Task: estimate the SevenNet-l3i5 (machine-learned potential) result for the (100) surface plane of Ba4LaO5 (I4, #79) (12.8 Å thick film).
Answer: surface energy γ 0.23 J/m²

Q: What does PET-OMat-S (machine-learned potential) give for the (100) surface plane of Rh3NiB2 (C2/m, #12) (16.4 Å thick film)?
A: The surface energy γ is 1.91 J/m².

Task: estimate the r2SCAN+SOC result for the (010) surface plane of Ir5RhAl6 (Cmmm, #65) (19.0 Å thick film).
Answer: surface energy γ 1.92 J/m²

Task: estimate the PET-OMAD-S (machine-learned potential) result for the (100) surface plane of BaAl2Sn2 (P4/nmm, #129) (10.1 Å thick film).
Answer: surface energy γ 0.49 J/m²